r2SCAN-D4//ωB97X-D3(BJ) gives the removal of one iodine atom from an isolated CrI3 molecule to leave CrI2 (remark: not checked against measurements; includes a large, rough spin-orbit shift) a bond dissociation energy at 0 K of 1.91 eV.
ωB97M-V//ωB97X-D3(BJ) predicts that the gas-phase dissociation GeH2Me2 → GeHMe2 + H (remark: not checked against measurements) has a bond dissociation energy at 0 K of 3.59 eV.
B2GP-PLYP-D3(BJ)//ωB97X-D3(BJ) gives the reaction TiCl3(NH3)(g) → TiCl3(g) + NH3(g) (remark: not checked against measurements) a bond dissociation energy at 0 K of 1.28 eV.
r2SCAN-D4//ωB97X-D3(BJ) gives the gas-phase dissociation BBr3(OMe2) → BBr3 + Me2O (remark: not checked against measurements) a bond dissociation energy at 0 K of 0.49 eV.
PBE0-D3(BJ)//ωB97X-D3(BJ) gives the removal of one fluorine atom from an isolated SnF(OH)3 molecule to leave Sn(OH)3 (remark: not checked against measurements) a bond dissociation energy at 0 K of 4.64 eV.
ωB97M-V//ωB97X-D3(BJ) predicts that the gas-phase dissociation BBr3(PMe3) → BBr3 + PMe3 (remark: not checked against measurements) has a bond dissociation energy at 0 K of 1.51 eV.
B2GP-PLYP-D3(BJ)//ωB97X-D3(BJ) gives the removal of one bromine atom from an isolated BH2Br molecule to leave BH2 (remark: not checked against measurements) a bond dissociation energy at 0 K of 4.47 eV.
CCSD(T)//ωB97X-D3(BJ) predicts that the gas-phase dissociation SnMe(CF3) → Sn(CF3) + CH3 (remark: not checked against measurements) has a bond dissociation energy at 0 K of 2.42 eV.